First-principles data

crystal, space group, case, theory, remark, result
zirconium gallium carbide Zr4GaC2, Cmcm, "Hf-on-Zr substitution (Hf_{Zr}) (4-fold site), substituted fraction x = 1/24", r2SCAN meta-GGA, -, N(E) within ~0.4 eV of EF 0.467 states/eV per atom
Ge3Si, P2_1/m, "(001) slab, 13.0 Å thick hydrogen-passivated film", HSEsol, -, calculated band-gap energy 1.12 eV
intermetallic Ni3Cu, R-3m, -, DFT (PBEsol), -, E_form 0.02 eV per atom
zirconium gallium oxide Zr3GaO, Cmcm, -, HSEsol+SOC, -, calculated band-gap energy 0.00 eV
CoAg3C6N6, P-31m, "neutral Ag-site vacancy (V_{Ag}), supercell size: 32 atoms", r2SCAN+rVV10, -, cell spin magnetic moment 0.984 μ_B; highest spin moment of any atom 0.243 μ_B
intermetallic TiMnPtAl, F-43m, -, HISS, -, electron effective mass m* 1.05 m_0
niobium iron boride Nb2FeB2, P4/mbm, -, DFT (PBEsol), -, N(E) within ~0.4 eV of EF 0.530 states/eV per atom; spin polarization near the Fermi level 37.85 %; highest spin moment of any atom 1.622 μ_B
Ba2TiSe4, I4/mmm, "(100) surface, 9.8 Å film", HSE06 hybrid DFT, -, VBM depth below vacuum 4.67 eV
strontium indium aluminum silicide Sr3InAlSi2, Imm2, "(010) slab, thickness t = 9.5 Å", DFT (PBEsol), -, WF 3.15 eV
potassium chromium telluride KCrTe2, R-3m, -, DFT (PBEsol), -, ΘD (elastic) 224.8 K
Ni3Te2Se4, C2/m, "(010) slab, thickness t = 3.7 Å", r2SCAN+rVV10, -, WF 4.95 eV
ytterbium nickel silicide YbNi2Si2, I4/mmm, "Co-on-Ni substitution (Co_{Ni}), substituted fraction x = 1/10", r2SCAN meta-GGA, -, unit-cell edge length a 3.904 angstrom; lattice parameter c 9.588 angstrom; mean dopant–neighbour distance over the 4 closest atoms 2.266 angstrom; per-atom volume change ΔV/V0 -0.280 %
tantalum iridium oxide TaIrO4, C2/m, "neutral Ir antisite on the Ta site (Ir_{Ta}), supercell size: 48 atoms", DD-PBE0, doubtful, calculated largest energy gap near the Fermi level 0.643 eV
intermetallic ZrMnCu4, F-43m, -, PET-OMat-S (machine-learned potential), -, V/N 13.9 A^3/atom
intermetallic LaScGa6, P4/mmm, "neutral interstitial N atom (N_{i}), supercell size: 32 atoms, reference: pure elements", DFT (PBEsol), -, E_f 0.19 eV
iron aluminum germanide Fe3Al2Ge, P6_3/mmc, "(10-10) slab, thickness t = 8.4 Å", SevenNet-0 (machine-learned potential), -, specific surface energy 1.79 J/m²